We ran r2SCAN+rVV10 on AlCl3 adsorbed on a full inhibitor layer of butanethiol (bound by BuSH → C4H9S* + ½ H2; 5.9 per nm²) on bare Mo(110) (1.54 nm² cell) and found that its shortest distance from the molecule's Al to an inhibitor's H is 2.12 Å, its height of the precursor's Al above the undisturbed layer's top heavy atom is 2.3 Å and its net Bader charge of the adsorbed molecule is 0.01 e. We ran r2SCAN+rVV10 on trihydrido(trimethylamine)aluminium adsorbed on a full inhibitor layer of butanethiol (bound by BuSH → C4H9S* + ½ H2; 5.6 per nm²), less one molecule per cell, on bare TiN(100) slab (1.78 nm² cell) (remark: its electronic state is in doubt; the adsorbed precursor has a lower state, perhaps behind a barrier; the reference layer relaxed to a lower form) and found that its shortest distance from the molecule's Al to an inhibitor's H is 2.76 Å, its height of the precursor's Al above the undisturbed layer's top heavy atom is 1.6 Å and its net Bader charge of the adsorbed molecule is 0.03 e. When AlCl3 adsorbed on a full inhibitor layer of butanethiol (bound by BuSH → C4H9S* + ½ H2; 6.1 per nm²) on bare W(110) (1.48 nm² cell) is calculated with r2SCAN+rVV10, the shortest distance from the molecule's Al to an inhibitor's H is 2.06 Å, the height of the precursor's Al above the undisturbed layer's top heavy atom is 2.6 Å and the net Bader charge of the adsorbed molecule is 0.00 e.